Within DD-r2SCAN, a Mg_Si-V_Si pair in 4H-SiC (on two quasi-cubic Si lattice sites, total spin moment 0 μB in the 0 charge state and 1 μB in the -1 charge state, a metastable rather than ground state in the -1 charge state) (remark: the same atoms are lower as another defect; the spin is unsure; may be a broken-symmetry spin state; such values missed their lab check) is found to have a relaxation energy (charge 0, from the geometry of charge -1) of 0.44 eV, a Huang Rhys factor (charge 0, from the geometry of charge -1) of 6.5, an effective phonon energy (charge 0, along the 0/-1 configuration coordinate) of 60 meV, a relaxation energy (charge -1, from the geometry of charge 0) of 0.39 eV, a Huang Rhys factor (charge -1, from the geometry of charge 0) of 5.9 and an effective phonon energy (charge -1, along the 0/-1 configuration coordinate) of 59 meV.
Within DFT-HSE06, Cu_Sn in rutile SnO2 (P4_2/mnm) (total magnetization (μB): 2 for q = -1, 1 for q = -2) (remark: such values missed their lab check) is found to have a relaxation energy (charge -1, from the geometry of charge -2) of 0.82 eV, a Huang Rhys factor (charge -1, from the geometry of charge -2) of 14, an effective phonon energy (charge -1, along the -1/-2 configuration coordinate) of 51 meV, a relaxation energy (charge -2, from the geometry of charge -1) of 0.86 eV, a Huang Rhys factor (charge -2, from the geometry of charge -1) of 16 and an effective phonon energy (charge -2, along the -1/-2 configuration coordinate) of 49 meV.
Within DFT-r2SCAN, V_Ti in anatase (TiO2) (spin-polarized, total moment 2 μB at charge state 0 and 1 μB at charge state -1, not the lowest-energy structure but a metastable one at charge state -1) (remark: one charge is never the lowest (negative U); from an extrapolated curve; such values missed their lab check) is found to have a relaxation energy (charge -1, from the geometry of charge 0) of 1.44 eV and a Huang Rhys factor (charge -1, from the geometry of charge 0) of 37.
Within HISS, Se_O in m-ZrO2 (4-coordinate O site, mean O–Zr bond length 2.21 Å, spin-only moments 0 μB (charge +4) and 1 μB (charge +3), charge +3 in a higher-lying local minimum) (remark: it has rearranged away from the named sites; one charge is never the lowest (negative U); such values missed their lab check) is found to have a relaxation energy (charge +4, from the geometry of charge +3) of 2.39 eV, a Huang Rhys factor (charge +4, from the geometry of charge +3) of 51, an effective phonon energy (charge +4, along the +4/+3 configuration coordinate) of 44 meV, a relaxation energy (charge +3, from the geometry of charge +4) of 2.00 eV, a Huang Rhys factor (charge +3, from the geometry of charge +4) of 62 and an effective phonon energy (charge +3, along the +4/+3 configuration coordinate) of 29 meV.
B_i in α-quartz SiO2 (P3_221) (spin-polarized, total moment 1 μB at charge state +2 and 0 μB at charge state +1, not the lowest-energy structure but a metastable one at charge state +1) was studied in HISS (remark: one charge is never the lowest (negative U); such values missed their lab check), where its relaxation energy (charge +2, from the geometry of charge +1) equals 3.48 eV and its relaxation energy (charge +1, from the geometry of charge +2) equals 2.55 eV.
Within DD-r2SCAN, Tc_Ti in antiferrodistortive SrTiO3 (total magnetization (μB): 3 for q = 0, 2 for q = -1) (remark: depends on the cell's size; may include a distortion of the host itself; from an extrapolated curve; such values missed their lab check) is found to have a relaxation energy (charge -1, from the geometry of charge 0) of 0.51 eV and a Huang Rhys factor (charge -1, from the geometry of charge 0) of 12.
Pt_Si in diamond cubic Si (Fd-3m) was studied in DFT-HSE06 (remark: not converged with the cell's size; unreliable, as a larger cell changes the relaxation energy greatly), where its relaxation energy (electron capture at charge +1) equals 0.23 eV.
Ta_Ge in orthorhombic GeSe was studied in DD-RSH-CAM (remark: a charge may not be stable; unreliable, as a larger cell changes the relaxation energy greatly), where its relaxation energy (electron capture at charge +1) equals 0.50 eV.
Rh_Mg in B1 MgO (total magnetization (μB): 0 for q = +1, 1 for q = 0) was studied in HISS (remark: such values missed their lab check), where its relaxation energy (charge +1, from the geometry of charge 0) equals 1.69 eV, its Huang Rhys factor (charge +1, from the geometry of charge 0) equals 23, its effective phonon energy (charge +1, along the +1/0 configuration coordinate) equals 70 meV, its relaxation energy (charge 0, from the geometry of charge +1) equals 1.82 eV, its Huang Rhys factor (charge 0, from the geometry of charge +1) equals 25 and its effective phonon energy (charge 0, along the +1/0 configuration coordinate) equals 68 meV.
As_O in alpha-Al2O3 (R-3c) (total magnetization (μB): 1 for q = +4, 0 for q = +3) was studied in DFT-r2SCAN (remark: it has rearranged away from the named sites; an unsure charge correction; such values missed their lab check), where its relaxation energy (charge +4, from the geometry of charge +3) equals 1.54 eV, its Huang Rhys factor (charge +4, from the geometry of charge +3) equals 31, its effective phonon energy (charge +4, along the +4/+3 configuration coordinate) equals 42 meV, its relaxation energy (charge +3, from the geometry of charge +4) equals 1.59 eV, its Huang Rhys factor (charge +3, from the geometry of charge +4) equals 27 and its effective phonon energy (charge +3, along the +4/+3 configuration coordinate) equals 52 meV.
Ga on Si's site next to interstitial H in zinc-blende SiGe (F-43m) (an ordered alloy, net spin 1 μB at charge -1 and 0 μB at charge -2, in a metastable form at charge -1) was studied in DD-r2SCAN (remark: one charge is never the lowest (negative U); the pair isn't bound at some charges; depends on the cell's size; such values missed their lab check), where its relaxation energy (charge -1, from the geometry of charge -2) equals 0.09 eV, its Huang Rhys factor (charge -1, from the geometry of charge -2) equals 5.2, its effective phonon energy (charge -1, along the -1/-2 configuration coordinate) equals 17 meV, its relaxation energy (charge -2, from the geometry of charge -1) equals 0.11 eV, its Huang Rhys factor (charge -2, from the geometry of charge -1) equals 5.7 and its effective phonon energy (charge -2, along the -1/-2 configuration coordinate) equals 19 meV.
C_O in wurtzite ZnO (P6_3mc) (spin-polarized, total moment 1 μB at charge state +3 and 0 μB at charge state +2, not the lowest-energy structure but a metastable one at charge state +3) was studied in HISS (remark: one charge is never the lowest (negative U); such values missed their lab check), where its relaxation energy (charge +3, from the geometry of charge +2) equals 1.13 eV, its Huang Rhys factor (charge +3, from the geometry of charge +2) equals 68, its effective phonon energy (charge +3, along the +3/+2 configuration coordinate) equals 14 meV, its relaxation energy (charge +2, from the geometry of charge +3) equals 1.17 eV, its Huang Rhys factor (charge +2, from the geometry of charge +3) equals 60 and its effective phonon energy (charge +2, along the +3/+2 configuration coordinate) equals 17 meV.
Within HISS, W_Hf in o-HfO2 (Pca2_1) (total magnetization (μB): 3 for q = -1, 2 for q = -2) (remark: one charge is never the lowest (negative U); such values missed their lab check) is found to have a relaxation energy (charge -1, from the geometry of charge -2) of 1.49 eV, a Huang Rhys factor (charge -1, from the geometry of charge -2) of 55, an effective phonon energy (charge -1, along the -1/-2 configuration coordinate) of 23 meV, an effective phonon energy (charge -2, along the -1/-2 configuration coordinate) of 25 meV and an emission width at 0 K (hole capture at charge -2) of 0.52 eV.
Within HISS, Ti_W in 2H-WSe2 (total magnetization (μB): 0 for q = 0, 1 for q = -1) (remark: the spin is unsure; such values missed their lab check) is found to have a relaxation energy (charge 0, from the geometry of charge -1) of 0.06 eV, a Huang Rhys factor (charge 0, from the geometry of charge -1) of 3.3, an effective phonon energy (charge 0, along the 0/-1 configuration coordinate) of 17 meV, a relaxation energy (charge -1, from the geometry of charge 0) of 0.07 eV, a Huang Rhys factor (charge -1, from the geometry of charge 0) of 3.8 and an effective phonon energy (charge -1, along the 0/-1 configuration coordinate) of 17 meV.
Within DFT-r2SCAN, V_S in sphalerite (ZnS) (total magnetization (μB): 1 for q = -1, 0 for q = -2) (remark: such values missed their lab check) is found to have a relaxation energy (charge -1, from the geometry of charge -2) of 0.51 eV, a Huang Rhys factor (charge -1, from the geometry of charge -2) of 28, an effective phonon energy (charge -1, along the -1/-2 configuration coordinate) of 16 meV, a relaxation energy (charge -2, from the geometry of charge -1) of 0.54 eV, a Huang Rhys factor (charge -2, from the geometry of charge -1) of 25 and an effective phonon energy (charge -2, along the -1/-2 configuration coordinate) of 20 meV.
Within DFT-HSE06, a B_Si-C_Si pair in β-Si3N4 (P6_3/m) (spin-polarized, total moment 1 μB at charge state 0 and 0 μB at charge state -1, not the lowest-energy structure but a metastable one at charge state 0) (remark: the pair isn't bound at some charges; from an extrapolated curve; such values missed their lab check) is found to have a relaxation energy (charge 0, from the geometry of charge -1) of 0.67 eV and a Huang Rhys factor (charge 0, from the geometry of charge -1) of 9.5.
Pd_Ga in zincblende GaAs (total magnetization (μB): 2 for q = -1, 1 for q = -2) was studied in DFT-r2SCAN (remark: the spin is unsure; such values missed their lab check), where its relaxation energy (charge -1, from the geometry of charge -2) equals 0.14 eV, its Huang Rhys factor (charge -1, from the geometry of charge -2) equals 11, its effective phonon energy (charge -1, along the -1/-2 configuration coordinate) equals 12 meV, its relaxation energy (charge -2, from the geometry of charge -1) equals 0.13 eV, its Huang Rhys factor (charge -2, from the geometry of charge -1) equals 11 and its effective phonon energy (charge -2, along the -1/-2 configuration coordinate) equals 11 meV.
Fe on La's site in hexagonal La2O3 (P-3m1) (net spin 6 μB at charge +1 and 5 μB at charge 0) was studied in DFT-HSE06 (remark: from an extrapolated curve; such values missed their lab check), where its relaxation energy (charge +1, from the geometry of charge 0) equals 0.98 eV and its Huang Rhys factor (charge +1, from the geometry of charge 0) equals 36.
Within DD-r2SCAN, a B_Ge-N_Ge pair in diamond-cubic Ge (Fd-3m) (total magnetization (μB): 2 for q = -2, 1 for q = -3) (remark: one charge is never the lowest (negative U); the spin is unsure; it has rearranged away from the named sites; the pair isn't bound at some charges; such values missed their lab check) is found to have a relaxation energy (charge -2, from the geometry of charge -3) of 0.16 eV, a Huang Rhys factor (charge -2, from the geometry of charge -3) of 10, an effective phonon energy (charge -2, along the -2/-3 configuration coordinate) of 15 meV, a relaxation energy (charge -3, from the geometry of charge -2) of 0.11 eV, a Huang Rhys factor (charge -3, from the geometry of charge -2) of 8.5 and an effective phonon energy (charge -3, along the -2/-3 configuration coordinate) of 13 meV.
Ti_Mo in molybdenite (MoS2) (P6_3/mmc) (total magnetization (μB): 1 for q = -1, 0 for q = -2) was studied in DFT-r2SCAN (remark: an unsure charge correction; such values missed their lab check), where its relaxation energy (charge -1, from the geometry of charge -2) equals 0.01 eV, its Huang Rhys factor (charge -1, from the geometry of charge -2) equals 0.44, its effective phonon energy (charge -1, along the -1/-2 configuration coordinate) equals 28 meV, its relaxation energy (charge -2, from the geometry of charge -1) equals 0.01 eV, its Huang Rhys factor (charge -2, from the geometry of charge -1) equals 0.44 and its effective phonon energy (charge -2, along the -1/-2 configuration coordinate) equals 28 meV.
Within DFT-HSE06, Pt on C's site in C (Fd-3m) (net spin 3 μB at charge -1 and 2 μB at charge -2) (remark: such values missed their lab check) is found to have a relaxation energy (charge -1, from the geometry of charge -2) of 0.20 eV, a Huang Rhys factor (charge -1, from the geometry of charge -2) of 7.1, an effective phonon energy (charge -1, along the -1/-2 configuration coordinate) of 28 meV, a relaxation energy (charge -2, from the geometry of charge -1) of 0.19 eV, a Huang Rhys factor (charge -2, from the geometry of charge -1) of 6.8 and an effective phonon energy (charge -2, along the -1/-2 configuration coordinate) of 29 meV.
O_N in Si2N2O (Cmc2_1) (total magnetization (μB): 0 for q = +1, 1 for q = 0) was studied in HISS (remark: one charge is never the lowest (negative U); such values missed their lab check), where its relaxation energy (charge +1, from the geometry of charge 0) equals 3.15 eV.
Ti on Ga's site next to a vacancy of O in beta-Ga2O3 (C2/m) (on the Ga site with 6 O neighbours at a mean 2.00 Å and the O site with 4 Ga neighbours at a mean 2.01 Å, net spin 0 μB at charge +3 and 1 μB at charge +2) was studied in DFT-r2SCAN (remark: one charge is never the lowest (negative U); the pair isn't bound at some charges; such values missed their lab check), where its relaxation energy (charge +3, from the geometry of charge +2) equals 0.95 eV, its Huang Rhys factor (charge +3, from the geometry of charge +2) equals 18, its effective phonon energy (charge +3, along the +3/+2 configuration coordinate) equals 48 meV and its effective phonon energy (charge +2, along the +3/+2 configuration coordinate) equals 43 meV.
A Si_Hf-V_O pair in ordered Hf0.5Zr0.5O2 (Pc) (at an O site coordinated by 2 Hf and 1 Zr (mean distance 2.11 Å), magnetic moment 0 μB in charge state 0 and 1 μB in charge state -1, metastable configuration in charge state 0) was studied in DD-r2SCAN (remark: such values missed their lab check), where its relaxation energy (charge 0, from the geometry of charge -1) equals 1.07 eV and its relaxation energy (charge -1, from the geometry of charge 0) equals 1.12 eV.